Compound  Symmetry  Theory  Result
C18H16N2O  P-1  r2SCAN+rVV10  effective mass of holes at an angle of 15° to [1−11] 4.2 m_0; effective mass of holes at an angle of 19° to [111] 7.2 m_0; effective mass of holes at an angle of 8° to [10−1] 22 m_0
Rb5O2Cl  I4/mcm, #140  r2SCAN+rVV10  basal-plane hole effective mass 4.0 m_0
chalcopyrite BeSnN2  -  r2SCAN  basal-plane hole effective mass 0.77 m_0; effective hole mass along the crystallographic c axis 0.91 m_0
Eu3GaO6  Cmc2_1, #36  r2SCAN  hole effective mass along [100] 2.5 m_0; effective hole mass parallel to b 7.5 m_0; effective hole mass along the crystallographic c axis 11 m_0
GaCmTeO6  P-31c, #163  r2SCAN  basal-plane hole effective mass 7.9 m_0; effective hole mass along the crystallographic c axis 41 m_0
Na2TlAgF6  R3, #146  r2SCAN  basal-plane hole effective mass 24 m_0; effective hole mass along the crystallographic c axis 8.3 m_0
Li2Ca2IrO6  C2/m, #12  r2SCAN  effective hole mass parallel to b 9.6 m_0; hole effective mass mh* at 3° from [001] 10 m_0; hole effective mass at 3° from the a* axis 22 m_0
Sr2NbMoO6  P2_1/c, #14  r2SCAN+U  effective hole mass parallel to b 1.5 m_0; hole effective mass along [100] 1.6 m_0